Simulation summary

## acetone adsorbed on bare W(110), coverage 0.88 × 10¹⁴ cm⁻², molecular state
r2SCAN+rVV10 results
remark: this method missed its lab check
adsorbate binding energy E_b (more negative = stronger binding): -2.24 eV

## clean Cu(111), reaction Hf(NMe2)4 → C8H23HfN4* + H* (by C-H scission; Hf(NMe2)4 = tetrakis(dimethylamido)hafnium) at a full inhibitor layer of thiophene (bound by thiophene → C4H3S* + ½ H2; 4.7 per nm²), 1.48 nm² supercell
r2SCAN+rVV10 results
remark: an unconfirmed saddle; the inhibitors move aside, over an unknown barrier
transition-state Bader charge of the reacting Cu atom: 0.08 e
transition-state Bader charge of the reacting C atom: 0.57 e
transition-state Bader charge of the reacting H atom: -0.20 e